| Crystal | Space group | System | Functional | Remark | Formation energy [eV] |
|---|---|---|---|---|---|
| ScCu6Si2 | P4/mmm | neutral Si_Cu (12-fold site), 36-atom simulation cell, with respect to the elemental phases | r²SCAN | - | -0.49 |
| Zr2PtNiGe4 | Pm | neutral Ni_Ge (next to 3 Ge, 2 Ni, 1 Pt and 3 Zr), 32-atom simulation cell, with respect to the elemental phases | MACE-MPA-0 (machine-learned potential) | doubtful: it relaxed to a cell whose proportions differ from the given one's by over 8% | 0.99 |
| YTi2Fe9 | R-3m | neutral V_Fe (10-fold site), 36-atom simulation cell, with respect to the elemental phases | PBEsol | doubtful: it relaxed to a cell whose proportions differ from the given one's by over 8% | 2.41 |
| ScIn4AlN6 | C2 | neutral V_N (next to 3 In and 1 Sc), 36-atom simulation cell, with respect to the elemental phases | MS1 | doubtful: it includes the strain energy of another functional's geometry | 1.72 |
| In2Al6As3Sb5 | R3m | neutral As-on-Sb antisite (site 3 of 5), 48-atom cell, from the pure elements | LDA | doubtful: it includes the strain energy of another functional's geometry | -0.30 |
| HfRh2Cu | P4/mmm | neutral O interstitial, 32-atom cell, from the pure elements | LDA | doubtful: it includes the strain energy of another functional's geometry | -1.78 |
| Sc5Sb4Bi | Immm | neutral V_Sc (site 2 of 3), 30-atom simulation cell, with respect to the elemental phases | MACE-MPA-0 (machine-learned potential) | - | 3.29 |
| Ba2P7Br | P21/m | neutral V_P (site 3 of 5), 40-atom simulation cell, with respect to the elemental phases | PBEsol | - | 2.35 |
| Y4Pd3Cu | Pmm2 | neutral Y vacancy (next to 1 Cu and 6 Pd), 32-atom cell, from the pure elements | HSE06 | doubtful: it includes the strain energy of another functional's geometry | 3.15 |
| NbTi2Si3C6 | P3m1 | neutral Nb_Si (site 1 of 3), 48-atom simulation cell, with respect to the elemental phases | MACE-MPA-0 (machine-learned potential) | - | 0.83 |
| SrAgIn2 | Cmcm | neutral V_Sr, 32-atom simulation cell, with respect to the elemental phases | r²SCAN | - | 2.37 |
| Hg3ZnSe2Te2 | Pm | neutral V_Hg (site 1 of 3), 32-atom simulation cell, with respect to the elemental phases | LDA | - | 0.93 |
| Sc6IrO12 | R-3 | neutral Ir_i, 38-atom simulation cell, with respect to the elemental phases | TM | doubtful: it includes the strain energy of another functional's geometry | 2.03 |
| Ti3V2C5 | C2/m | neutral vanadium antisite on the titanium site (site 2 of 2), 30-atom simulation cell, with respect to the elemental phases | PBEsol | - | 0.83 |
| In2Al2AsSb3 | P1 | neutral V_Al (next to 2 As and 2 Sb), 32-atom simulation cell, with respect to the elemental phases | optB88-vdW | doubtful: it includes the strain energy of another functional's geometry | 2.55 |
| SnGe2STe2 | Pm | neutral H_i, 24-atom simulation cell, with respect to the elemental phases | HSE06 | doubtful: it includes the strain energy of another functional's geometry | 1.38 |